Simulation summary

AM05 gives an orthorhombic Fe5B2(100) slab [Cmmm, #65] (4.3 Å thick film) an E_vac − EF of 4.01 eV.